Simulation summary

Q: What does HSE06+D3 give for a sheet of ordered Hf₀.₂₅Zr₀.₂₅Ti₀.₅S₂ (space group C2/m, No. 12) (1 layer)?
A: The theoretical band gap is 1.22 eV.

Q: What does HSE06 give for a (11-20) film of In4NP3 (about 10 Å thick, with As for the outermost P)?
A: The theoretical band gap is 1.25 eV.

Task: estimate the HSE06 result for Co5Al (space group P-62m).
Answer: theoretical band gap 0.00 eV

Task: estimate the v2-sregTM result for CaGa2Sn (space group Pnma).
Answer: theoretical band gap 0.00 eV